CuGa(SO₄)₂ in C2/m, #12 was studied in DFT (r2SCAN), where its electron Frohlich coupling equals 2.67, its electron polaron binding equals 148 meV, its electron polaron mass equals 0.94 m_e, its hole Frohlich coupling equals 12.4 and its mean longitudinal polar phonon equals 54 meV.
Within r2SCAN+rVV10 and r2SCAN, MgIn₂Te₄ (magnesium indium telluride) in P-42m, #111 is found to have an electron Frohlich coupling of 0.365, an electron polaron binding of 7.8 meV, an electron polaron mass of 0.17 m_e, a hole Frohlich coupling of 0.799, a hole polaron binding of 17 meV and a hole polaron mass of 0.83 m_e.
Within r2SCAN+rVV10 and r2SCAN, NaSbF₄ (sodium tetrafluoroantimonate) in P2₁/c, #14 is found to have an electron Frohlich coupling of 5.04, an electron polaron binding of 256 meV, a hole Frohlich coupling of 7.64 and a mean longitudinal polar phonon of 47 meV.
PrAlO3 in R-3c was studied in DFT (r2SCAN), where its electron Frohlich coupling equals 2.26, its electron polaron binding equals 165 meV, its electron polaron mass equals 1.1 m_e and its mean longitudinal polar phonon equals 71 meV.